Computed values

Sc₂CrPt₉ (space group P4/mmm), Mn(Sc) defect, 1 in 4 by r²SCAN -> density of states within about 0.4 eV of the Fermi level 0.810 states/eV per atom, spin polarisation near the Fermi level 26.93 %, net spin moment of the cell 9.919 μB, largest spin moment on one atom 4.214 μB
B2 nickel monoaluminide (space group Pm-3m), Mg(Ni) defect, 1 in 16 by HISS -> density of states within about 0.4 eV of the Fermi level 0.274 states/eV per atom
Ti3Ta4NbC4 (space group P3m1) by mBEEF -> density of states within about 0.4 eV of the Fermi level 0.623 states/eV per atom
Pd₆Sb₂P (space group P31m) by AM05 -> density of states within about 0.4 eV of the Fermi level 0.533 states/eV per atom
Ir4CuAl5 (space group P4/mmm), Fe substituting for Cu, 1 in 4 by r²SCAN+rVV10 -> density of states within about 0.4 eV of the Fermi level 0.191 states/eV per atom, spin polarisation near the Fermi level -5.63 %, net spin moment of the cell 1.374 μB, largest spin moment on one atom 1.673 μB
UCoAs₂ (space group P4/nmm), La(U) defect, 1 in 8 by BEEF-vdW -> density of states within about 0.4 eV of the Fermi level 1.272 states/eV per atom, spin polarisation near the Fermi level 51.99 %, net spin moment of the cell 16.37 μB, largest spin moment on one atom 1.652 μB
Ti₃Se₄ (space group P6₃/m), Mo(Ti) defect, 1 in 12 by GFN1-xTB (tight binding) -> density of states within about 0.4 eV of the Fermi level 2.613 states/eV per atom
LaRhBN (space group P4/nmm) by AM05+U -> density of states within about 0.4 eV of the Fermi level 0.214 states/eV per atom
Sc₃CoIn₂ (space group P4/mmm), In(Co)× defect, 24-atom cell by HSE06 -> density of states within about 0.4 eV of the Fermi level 0.364 states/eV per atom, spin polarisation near the Fermi level 2.08 %, net spin moment of the cell 1.879 μB, largest spin moment on one atom 1.892 μB
ordered TaW₀.₅Mo₀.₅P₂ (space group P-6m2), V(Ta)× defect, 32-atom cell by HSE06 (remark: doubtful: the average over energy may be far from the value at the Fermi level itself, and can even change the other way) -> density of states within about 0.4 eV of the Fermi level 0.333 states/eV per atom
PtAu₅Sn₆Sb₆ (space group P1), middle pair by HISS (remark: doubtful) -> density of states within about 0.4 eV of the Fermi level 0.397 states/eV per atom
γ-Nb4N3 (space group I4/mmm), Re substituting for Nb (5-fold site), 1 in 20 by r²SCAN -> density of states within about 0.4 eV of the Fermi level 0.358 states/eV per atom
Mo₂AlN (space group P6₃/mmc) by LDA -> density of states within about 0.4 eV of the Fermi level 0.698 states/eV per atom
Mo₄GaS₈ (space group F-43m), Se(S) defect (3-fold site), 12.5% Se by r²SCAN (remark: doubtful: the cells may differ in a second way, such as a distortion that only some of them made, so their differences needn't come from the stated change) -> density of states within about 0.4 eV of the Fermi level 0.406 states/eV per atom
Ti₅Al₁₁ (space group P4mm), V(Al)× defect (site 5 of 7), 32-atom cell by TM -> density of states within about 0.4 eV of the Fermi level 0.510 states/eV per atom
ordered Zr₃In₀.₅Al₀.₅ (space group Pm-3), Ge(Al) defect, 1 in 4 by r²SCAN+D3(BJ)-ATM+SOC -> density of states within about 0.4 eV of the Fermi level 1.066 states/eV per atom
NbPd₉Ag₂ (space group P4/mmm), Pt(Pd) defect (site 1 of 4), 1 in 18 by HSE03 -> density of states within about 0.4 eV of the Fermi level 0.584 states/eV per atom
CaMg₁₄Zr (space group P4/mmm), Ca(Mg)× defect (site 4 of 5), 32-atom cell by r²SCAN -> density of states within about 0.4 eV of the Fermi level 0.559 states/eV per atom
skutterudite LaPt₄Ge₁₂, Ptᵢ× defect, 34-atom cell by HSE06 -> density of states within about 0.4 eV of the Fermi level 0.292 states/eV per atom
LaYRuPd (space group F-43m), Ag(Ru) defect, 1 in 8 by r²SCAN+rVV10 -> density of states within about 0.4 eV of the Fermi level 0.492 states/eV per atom
V3Co (space group Pm-3n), W substituting for V, 1 in 24 by AM05 -> density of states within about 0.4 eV of the Fermi level 1.113 states/eV per atom
FeBi₂O₆ (space group P4₂/mnm), Ti(Bi) defect, 1 in 8 by HSE06 -> density of states within about 0.4 eV of the Fermi level 0.075 states/eV per atom, spin polarisation near the Fermi level -34.01 %, net spin moment of the cell 17.91 μB, largest spin moment on one atom 4.189 μB
A15 V₃Pd, As(Pd) defect, 12.5% As by PBEsol -> density of states within about 0.4 eV of the Fermi level 1.190 states/eV per atom
Au₃Sb₂ (space group Ibam), P(Sb) defect, 25% P by rev-vdW-DF2 -> density of states within about 0.4 eV of the Fermi level 0.415 states/eV per atom